Compound	Case	Method	Remark	Result
wurtzite GaN co-doped with Li (2.08% of cation sites) and Zr (4.17% of cation sites)	relaxed lattice parameters and positions (zero stress), one Ga45Zr2LiN48 SQS, no configurational averaging	r²SCAN+rVV10	-	mean Bader charge of Ga 1.66 e; mean Bader charge of Zr 2.31 e; mean Bader charge of Li 0.87 e; mean Bader charge of N -1.67 e
bromellite (BeO)	F incorporated on the O sublattice (F_O)	DFT-HSE06	this charge state isn't settled	distance from the F atom to its nearest neighbour, Be (charge -3) 1.59 Å; displacement of the F atom from the lattice site (charge -3) 0.93 Å
the coincidence interface of Mo(110) with bcc Ta(110)	matched at 9:8 surface cells, rotated by 19.5°, Ta strained by 1.1% and 1.1%	RPBE	not checked against measurements; an idealized interface; a lower structure may exist; an atom of the conductor has entered the other material	work of cleaving inside the Mo, leaving its interfacial layer attached 5.24 J/m²
the gas-phase dissociation GaMe3(CO)⁺ → GaMe3 + CO⁺	-	ωB97M-V//ωB97X-D3(BJ)	not checked against measurements	dissociation energy at 0 K 6.00 eV